Simulation summary

1. Mo2VSe5Te, Al_Mo (next to 4 Se and 2 Te) in a sheet, sublattice concentration 1/6: PBEsol (remark: doubtful) work function 5.25 eV
2. TiSSe, free-standing 2D crystal: rev-vdW-DF2 (remark: doubtful) work function 5.67 eV
3. orthorhombic YNiGe2 in Cmcm, #63, (100) facet, 4.0 Å thin film: HSE03 work function 4.03 eV
4. ScAu, (110) film, about 14 Å thick: r2SCAN work function 3.71 eV
5. ordered Hf0.6Ti0.4Se1.6Te0.4, Sb_Se (site 1 of 8) in a sheet, sublattice concentration 1/16: optPBE-vdW work function 5.43 eV
6. TiNbGe in I4/mmm, (100) surface, 11.2 Å film: r2SCAN work function 3.97 eV
7. hexagonal Y4ZnC2Bi in P-6m2, #187, (11-20) facet, 7.2 Å thin film: r2SCAN work function 2.52 eV
8. trigonal Rh2Ga2Ge in P-3m1, #164, (10-10) facet, 10.7 Å thin film: HSE06 work function 4.55 eV
9. tetragonal ZrNi2Cu in I4/mmm, #139, (100) facet, 7.6 Å thin film: BEEF-vdW work function 4.16 eV
10. orthorhombic ScTeSe in Cmcm, #63, (010) facet, 7.2 Å thin film: r2SCAN work function 6.17 eV
11. rhombohedral LaAg8Te6 in R-3, #148, (11-20) facet, 7.6 Å thin film: PBEsol work function 5.08 eV
12. tetragonal Tm2Au2In in P4/mbm, #127, (100) facet, 3.9 Å thin film: PBEsol work function 3.35 eV
13. Au2PdSn in I-4m2, (100) surface, 8.2 Å film: PBEsol work function 4.78 eV
14. tetragonal ordered Ta0.2Nb0.8Mo in P4/mmm, #123, (110) facet, 6.8 Å thin film: r²SCAN+SOC work function 4.63 eV
15. TaSnSSe3, sheet: HISS (remark: doubtful) work function 5.35 eV
16. tetragonal Ta5Mo2 in I4/mmm, #139, (100) facet, 8.1 Å thin film: HSE06 work function 3.83 eV
17. Y2Sb in I4/mmm, (100) surface, 6.6 Å film: r2SCAN work function 3.06 eV
18. hexagonal ZrCu3 in P63/mmc, #194, (0001) facet, 10.4 Å thin film: HISS work function 4.09 eV
19. monoclinic Ni5As in C2/m, #12, (110) facet, 12.2 Å thin film: r²SCAN+rVV10 work function 5.03 eV
20. tetragonal Co2PtPd in P4/nmm, #129, (100) facet, 4.0 Å thin film: PBEsol work function 4.72 eV
21. tetragonal Nb5Al3 in I4/mcm, #140, (101) facet, 11.3 Å thin film: PBEsol work function 4.23 eV
22. YPdBi2 in P4/nmm, (100) surface, 4.6 Å film: PBEsol work function 4.12 eV
23. trigonal VMo2CrN4 in P3m1, #156, (11-20) facet, 6.9 Å thin film: GAM work function 4.01 eV
24. hexagonal Ti2Sn in P63/mmc, #194, (10-10) facet, 4.1 Å thin film: PBEsol work function 4.50 eV